First-principles data

Within GFN1-xTB (tight binding), Ga₅Al₂P₂As₅ (R3m) (-1.5% [1-100] uniaxial strain) is found to have an E_strained − E_unstrained of 1.385 meV per atom and a σ_uniaxial (tensile > 0) of -1.292 GPa.
Within DFT-PBE, SnGeTe₂ (R-3m) (remark: doubtful: the gap is so narrow that the bands may be crossed or inverted) is found to have a theoretical E_gap of 0.12 eV.
Within WC, PdRuOs4 (Cmme) (remark: doubtful) is found to have a net magnetic moment μ of 0.00 μ_B/atom.
In the lab, unstrained SiC (zincblende, F-43m) shows an electron mass of 0.31 m_e. Within SCAN, 3C-SiC (F-43m) (uniaxially strained by -1.5% along [001], zero transverse strain) (remark: doubtful: the result may have an error that comes from the set-up or the analysis) is found to have an electron effective mass m* of 0.29 mₑ.
Within HSE06@PBE, rutile-type CaBr2 (P42/mnm) (at 1 GPa) is found to have a theoretical lowest direct band-gap energy E_dir of 5.813 eV.
Pt₃PdGeSi₃ (Pm) (+1.5% isotropic strain within the (100) plane) was studied in DFT-PBEsol, where its mean density of states in a window of roughly ±0.2 eV centred on EF equals 0.259 states/eV per atom, its E_strained − E_unstrained equals 4.917 meV per atom and its average in-plane normal stress (+ tensile, − compressive) equals 3.756 GPa.
Ta3SbO10 (P4mm) (at 3 GPa) was studied in DFT-PBEsol, where its dilatation ΔV/V equals -2.143 %.
Within GFN1-xTB (tight binding), In₃GaN₃As (P3m1) (under +1.5% shear between [0001] and [11-20]) is found to have an E_strained − E_unstrained of 0.176 meV per atom and a shear stress τ of 0.219 GPa.
Ge₂ScGaTe₅ (P3m1) was studied in rev-vdW-DF2, where its crystal density equals 5.897 g cm⁻³, its average nearest-neighbor distance equals 2.836 angstrom, its unit-cell edge length a equals 4.105 angstrom, its c-axis length equals 17.33 angstrom and its ⟨dNN⟩ (Sc site, 6-fold coordination) equals 2.919 angstrom.
Within MACE-MPA-0 (machine-learned potential), WMoO6 (P4212) is found to have a volume per atom of 14.4 Å^3/atom.
Within MACE-MPA-0 (machine-learned potential), HfCoNi₂Si₄ (Pm) (-1% [100] uniaxial strain) is found to have an E_strained − E_unstrained of -0.647 meV per atom and a σ_uniaxial (tensile > 0) of 1.268 GPa.
GaAl₂Sb₂As (Imm2) was studied in DFT-PBE, where its theoretical E_gap equals 0.42 eV.